Calculated properties

compound; space group; system; method; theoretical band gap [eV]; measured
monoclinic HfPtS2Te2; No. 6; (001)-plane biaxial strain: -1%; r²SCAN+rVV10; 0.00; -
Fe2Ni2O; Cmmm; -0.75% uniaxial strain along [001]; DFT-PBE; 0.00; -
Ta3WMo2; Amm2; -2.25% uniaxial strain along [010], other dimensions held; DFT-PBEsol; 0.00; -
rock salt scandium nitride; No. 225; (001)-plane biaxial strain: -3%; DFT (LDA); 0.00; unstrained ScN (Fm-3m): band gap = 0.9 eV
hexagonal tin dioxide (SnO2); No. 186; -; r²SCAN+D3(BJ); 2.40; SnO2 (P42/mnm): band gap = 3.62 eV (300 K)
trigonal ordered Ga0.5Al0.5N; No. 156; -2.4% biaxial strain in (0001), no Poisson relaxation; GW (G0W0@LDA); 4.44; -
orthorhombic AlBN2; No. 25; -; rev-vdW-DF2; 2.40; -
rhombohedral CdPtF6; No. 166; -; DFT (LDA); 2.19; -